First-principles data

Within r²SCAN, Zr2Se3S (Cm, No. 8) (remark: doubtful) is found to have an electron effective mass m* of 0.49 m0.
LaBiAl2O6 (R3, No. 146) was studied in PBEsol, where its electron effective mass m* equals 0.35 m0.
Within revPBE, a sheet of TiPt2Te2Se4 (remark: doubtful) is found to have an electron effective mass m* of 0.72 m0.
Within PBEsol, CaCd2C3N6 (C2/m) (remark: doubtful) is found to have an electron effective mass m* of 0.72 m0.
Within r²SCAN, NaLiNb2O6 (C2/c, No. 15) is found to have an electron effective mass m* of 3.42 m0.
NaLi3C2O6 (C2/m, No. 12) was studied in r2SCAN+D3(BJ), where its electron effective mass m* equals 0.77 m0.
Within PBE, BaPbTiSnO6 (F-43m) is found to have an electron effective mass m* of 0.45 m0.
Within revPBE, HfZrSn2O8 (I-4) is found to have an electron effective mass m* of 0.43 m0.